Calculated properties

We ran MACE-MPA-0 (machine-learned potential) on WMo2Al8 in C2/m and found that its heat of formation is -0.27 eV atom⁻¹. When ordered Rb0.5Li0.5Cl(100) surface in P4/nmm (11.8 Å slab) is calculated with v2-sregTM, the electron affinity (EA) is 1.44 eV. When Ta2VN3 in R32 is calculated with LDA, the DOS within ~0.4 eV of EF is 0.133 states/eV per atom, the shear modulus (VRH average) is 261.7 GPa, the E_VRH is 639.2 GPa, the highest Γ-point phonon frequency of the simulation cell is 659.9 cm^-1, the Poisson's ratio (Voigt–Reuss–Hill average) is 0.221 and the polycrystalline longitudinal sound velocity is 7.528 km s⁻¹. We ran LDA on LaAgZn2 in Fm-3m and found that its DOS within ~0.4 eV of EF is 0.444 states/eV per atom. We ran LDA on NaSnF2Br(010) surface in P21/m (8.1 Å slab) and found that its IP is 5.88 eV. We ran r2SCAN on a neutral Ni-on-Pt antisite (next to 2 Co, 10 Fe and 2 Ni) in Fe11Co2Pt2Ni in Pmm2 (32-atom cell) and found that its DOS within ~0.4 eV of EF is 0.643 states/eV per atom, its DOS spin polarization near EF is -57.29 %, its net spin magnetization integrated over the cell is 75.97 μB and its highest spin moment of any atom is 3.151 μB. When a neutral vanadium monovacancy (v_V) in Zr2VAl3 in R-3m (cell size N_atoms = 24) is calculated with r2SCAN, the average outward displacement of the defect's nearest neighbors is -0.008 Å and the maximum host-atom displacement Δr_max is 0.073 Å. We ran MACE-MPA-0 (machine-learned potential) on a neutral germanium-on-platinum antisite defect (Ge_Pt) (5-fold site) in La2Pt3AgGe4 in P-4m2 (30-atom cell, μi = μi(pure element)) and found that its defect formation enthalpy ΔHf is 1.62 eV.